rMS-RPBEl gives Ni3Pd3In2Sn4 [No. 44] (remark: doubtful: it includes the strain energy of another functional's geometry) an energy of mixing from Ni3InSn2 and Pd3InSn2 in the P6/mmm structure of 23.27 meV/atom.